First-principles data

formula & case & theory & remark & result \\
\hline
the product complex of the gas-phase ligand exchange RuCl2(CO)3 + BH3 → RuHCl(CO)3 + BH2Cl & singlet & ωB97X-D3(BJ) & - & Ru-Cl distance (bond that the reaction breaks) 2.44 Å; Ru-Cl Mayer bond order (bond that the reaction breaks) 0.52; B-H distance (bond that the reaction breaks) 3.01 Å; B-H Mayer bond order (bond that the reaction breaks) 0.00; Ru-H distance (bond that the reaction forms) 1.60 Å; Ru-H Mayer bond order (bond that the reaction forms) 0.89 \\
the gas-phase protolysis Ru(C2H5)Cp(CO)2 + HCl → RuCpCl(CO)2 + C2H6 & - & ωB97X-D3(BJ) & - & Ru-Cl distance (new bond in the first product) 2.37 Å; Ru-Cl Mayer bond order (new bond in the first product) 0.89; Hirshfeld charge on the Ru in the first product 0.33 e; H-C distance (new bond in the second product) 1.10 Å; H-C Mayer bond order (new bond in the second product) 0.98 \\
pre-reactive complex for the protonolysis reaction RuCl4 + CH3OH → Ru(CH3O)Cl3 + HCl in the gas phase & in the singlet electronic state & ωB97X-D3(BJ) & - & Ru-Cl distance (bond that the reaction breaks) 2.18 Å; Ru-Cl Mayer bond order (bond that the reaction breaks) 1.04; H-O distance (bond that the reaction breaks) 0.97 Å; H-O Mayer bond order (bond that the reaction breaks) 0.94; Ru-O distance (bond that the reaction forms) 2.22 Å; Ru-O Mayer bond order (bond that the reaction forms) 0.29 \\
gaseous RuCl2(CO)4⁺ & doublet, cation of: tetracarbonyldichlororuthenium & ωB97X-D3(BJ) & - & Ru-Cl distance (center to ligand) 2.387 Å; shortest Ru-C distance (center to ligand) 1.931 Å; longest Ru-C distance (center to ligand) 2.007 Å; smallest C-Ru-C angle 92 degrees; largest C-Ru-C angle 175 degrees; smallest C-Ru-Cl angle 88 degrees \\
gaseous RuCl(OH) & name: chloro(hydroxo)ruthenium & ωB97X-D3(BJ) & - & Ru-Cl distance 2.251 Å; Ru-O distance 1.893 Å; Cl-Ru-O angle 179 degrees \\
gaseous RuCl2(CO)⁻ & doublet, anion of: carbonyldichlororuthenium & ωB97X-D3(BJ) & - & Ru-Cl distance (center to ligand) 2.309 Å; Ru-C distance 1.753 Å; C-Ru-Cl angle 100 degrees; Cl-Ru-Cl angle 160 degrees \\
gaseous RuCl3Br⁻ & quartet, anion of: bromotrichlororuthenium & ωB97X-D3(BJ) & - & Ru-Cl distance (center to ligand) 2.275 Å; Ru-Br distance 2.425 Å; smallest Br-Ru-Cl angle 90 degrees; largest Br-Ru-Cl angle 176 degrees; smallest Cl-Ru-Cl angle 90 degrees; largest Cl-Ru-Cl angle 177 degrees \\
reactant complex (RC) for the ligand-exchange reaction RuCl4 + SiH3N(CH3)2 → Ru(N(CH3)2)Cl3 + SiH3Cl in the gas phase & in the singlet electronic state & ωB97X-D3(BJ) & - & Ru-Cl distance (bond that the reaction breaks) 2.20 Å; Ru-Cl Mayer bond order (bond that the reaction breaks) 1.02; Si-N distance (bond that the reaction breaks) 1.81 Å; Si-N Mayer bond order (bond that the reaction breaks) 0.82; Ru-N distance (bond that the reaction forms) 2.24 Å; Ru-N Mayer bond order (bond that the reaction forms) 0.39 \\
gas-phase formation of Ru(CH3O)Cl3 and HCl from RuCl4 and CH3OH by protonolysis & - & ωB97X-D3(BJ) & a ground state's spin is unsure & Ru-Cl distance (reacting bond in the first reactant) 2.16 Å; Ru-Cl Mayer bond order (reacting bond in the first reactant) 1.10; Hirshfeld charge on the Ru in the first reactant 0.51 e \\